Calculated properties

diamond-cubic Ge [Fd-3m], Bi on Ge's site next to C on Ge's site, at the measured lattice, charge 0, spin 1/2, about C3v symmetry, nucleus: Ge with 4 Ge at 2.44 to 2.46 Å, 3.65 Å from the atom with the most spin, mean of 3 alike; DD-PBE0 on HSE06 geometries; net spin on the atom (in its Voronoi cell) 0.013 electrons
wurtzite AlN [P63mc], Y on Al's site next to Y on Al's site, charge -1, spin 1/2, about Cs symmetry, nucleus: Y with 5 N at 2.15 to 3.03 Å, part of the defect and with the most spin, mean of 2 alike; HSE06; net spin on the atom (in its Voronoi cell) 0.238 electrons; net s spin on the atom (in its PAW sphere) 0.011 electrons; net p spin on the atom (in its PAW sphere) 0.076 electrons; net d spin on the atom (in its PAW sphere) 0.139 electrons; net f spin on the atom (in its PAW sphere) 0.011 electrons
monoclinic HfO2 [P21/c], La on Hf's site next to W on Hf's site, charge -2, spin 3/2, about C1 symmetry, nucleus: Hf with 7 O at 2.04 to 2.23 Å, 3.35 Å from the atom with the most spin; r2SCAN on HSE06 geometries; net spin on the atom (in its Voronoi cell) 0.010 electrons
silicon, nearest-neighbor Ga(Si)–Mn(i) pair, charge 0, spin 2, about Cs symmetry, nucleus: Si with 4 Si at 2.33 to 2.42 Å and 1 Mn at 2.49 Å, 2.49 Å from the atom with the most spin, mean of 2 alike; r2SCAN on HSE06 geometries; net spin on the atom (in its Voronoi cell) 0.050 electrons
zinc-blende InP [F-43m], N on P's site next to interstitial H, charge 0, spin 1/2, about C3v symmetry, nucleus: P with 4 In at 2.56 to 2.57 Å, 8.77 Å from the atom with the most spin, mean of 6 alike; PBEsol on HSE06 geometries; net spin on the atom (in its Voronoi cell) 0.003 electrons
gallium nitride, nearest-neighbor Ca(Ga)–Mn(Ga) pair, charge 0, spin 3/2, about Cs symmetry, nucleus: Ga with 4 N at 1.92 to 1.97 Å, 3.23 Å from the atom with the most spin, mean of 2 alike; r2SCAN on HSE06 geometries; net spin on the atom (in its Voronoi cell) 0.014 electrons
tetragonal rutile tin dioxide, Tc(Sn), charge +1, spin 1, about C2h symmetry, nucleus: Tc with 6 O at 1.94 to 1.99 Å, part of the defect and with the most spin; PBEsol on HSE06 geometries; net spin on the atom (in its Voronoi cell) 1.452 electrons
gallium phosphide, Ti(Ga), charge -1, spin 1, about Td symmetry, nucleus: Ga with 4 P at 2.35 to 2.36 Å, 7.72 Å from the atom with the most spin, mean of 12 alike; DD-PBE0 on HSE06 geometries; net spin on the atom (in its Voronoi cell) 0.001 electrons